K2Se9Ta3 in Cm by r2SCAN → crystal density 5.15 g/cm³, energy above the convex hull of competing phases 26 meV atom⁻¹, E_coh per atom 4.39 eV per atom, density of states at the Fermi energy 0.18 per eV per atom
CdKNaTe2 in P-1 by PBE → G 6 GPa, modulus of elasticity 15 GPa
CoF6Fe in P21/c by r2SCAN+U → maximum magnetic moment on an individual atom 4.07 μ_B, saturation magnetization 0.00 T, E(lowest non-FM order) − E(FM) -146 meV per magnetic atom
BeNaP in Pnma by LAK → mean atomic volume 15 A^3/atom
CaF6Sn in Fm-3m by PBE → crystal density 2.92 g/cm³, energy above the convex hull of competing phases -124 meV atom⁻¹, E_coh per atom 4.57 eV per atom
Y3RhTe4 in Amm2 by r2SCAN+rVV10 → K0 46 GPa
KNa2AuO2 in Pnnm by r2SCAN+rVV10 → enthalpy of formation -1.2 eV per atom
KBaHgBi in P4/nmm by HSE06 → theoretical band gap Eg 1.0 eV
F6LiMn2 in P42nm by r2SCAN → crystal density 3.65 g/cm³, E_coh per atom 4.42 eV per atom
GeTiY in P4/nmm by PBE → net magnetic moment μ 0.1 μ_B/atom
Na2O in Pnma by HSE06 → theoretical direct band gap 3.49 eV
LiSnF3 in P63mc by HSE06+D3 → theoretical direct band gap 5.52 eV, crystal density 4.53 g/cm³
NaBH4 in P-43m by PBE → mean atomic volume 10 A^3/atom
monoclinic BiCrO3 by PBE → crystal density 8.49 g/cm³, energy above the convex hull of competing phases 54 meV atom⁻¹, E_coh per atom 4.74 eV per atom; vs measured: density 8.715 g/cm³ (perovskite, from unit-cell volume)
Li8O9Sb2 in P-1, NM calculation by r2SCAN → enthalpy of formation -2.0 eV per atom
C2NaPtRb in P21/m by r2SCAN+rVV10 → G 21 GPa, modulus of elasticity 55 GPa
B-type Gd2O3 by HSE06 → enthalpy of formation -3.5 eV per atom; vs measured: formation enthalpy -1819.6 kJ/mol (monoclinic, 298 K)
BrLu2O4Sc in Cmcm by PBE → mean atomic volume 16 A^3/atom
BiLaSb4 in C2/m by r2SCAN → net magnetic moment μ 0.0 μ_B/atom
CsMnSe3Ti in Cmcm by r2SCAN+rVV10 → mean atomic volume 26 A^3/atom
Ni6Y2Zn11 in R-3m by r2SCAN → enthalpy of formation -0.3 eV per atom
I2Mg3S4Si in C2 by r2SCAN → crystal density 2.95 g/cm³, E_coh per atom 3.60 eV per atom
FePd2O6 in P3 by r2SCAN+U → maximum magnetic moment on an individual atom 3.94 μ_B, saturation magnetization 0.13 T, magnitude of the spin polarization at the Fermi level 100 %, E(lowest non-FM order) − E(FM) -14 meV per magnetic atom
NbVB4 in Immm, no spin by r2SCAN → mean atomic volume 9 A^3/atom
Ag3ClSe in R3 by r2SCAN+rVV10 → enthalpy of formation -0.3 eV per atom
Br16Cs8Cu7 in Immm by r2SCAN → enthalpy of formation -1.2 eV per atom
PtSe2 in P-3m1 by r2SCAN → enthalpy of formation -0.5 eV per atom
MgCu2-type CeNi2 by PBE → net magnetic moment μ 0.0 μ_B/atom
AuCsSb in Cmce by r2SCAN → crystal density 6.36 g/cm³, energy above the convex hull of competing phases -37 meV atom⁻¹
ordered Cs0.8Rb0.2Br in P4/mmm by HSEsol → theoretical direct band gap 5.55 eV, crystal density 4.51 g/cm³, energy above the convex hull of competing phases 14 meV atom⁻¹
B2CoSc in Pnma by PBE → mean atomic volume 10 A^3/atom
Ba2EuO6Sb in R-3, U: 5, valence: 3 by r2SCAN+U, with Eu³⁺ and U = 5 eV → uppermost filled 4f level position calculated with r2SCAN + Hubbard U -3.1 eV, energy position of the first unoccupied 4f state from r²SCAN+U 2.6 eV